First-principles data

Calculations on the reaction Mo(N(CH3)2)* → Mo(CH3NCH2)* + H* on Mo(321) with harmonic transition-state theory on rev-vdW-DF2 (remark: this method missed its lab check on barriers) yield a log10 of the forward rate constant in s⁻¹ (200 °C) of 9.3, a log10 of the forward rate constant in s⁻¹ (300 °C) of 9.9, a log10 of the forward rate constant in s⁻¹ (400 °C) of 10.3 and a log10 of the backward rate constant in s⁻¹ (300 °C, per site at unit coverages) of 2.7. With harmonic transition-state theory on rev-vdW-DF2, we obtain for the reaction Ru(acac)(CO)2* → Ru(acac)(CO)* + CO* on Ru(10-11) (acac: acetylacetonate) (remark: this method missed its lab check on barriers; only an estimate, as no saddle converged) a log10 of the forward rate constant in s⁻¹ (200 °C) of 12.3, a log10 of the forward rate constant in s⁻¹ (300 °C) of 12.4, a log10 of the forward rate constant in s⁻¹ (400 °C) of 12.5 and a log10 of the backward rate constant in s⁻¹ (300 °C, per site at unit coverages) of 8.4.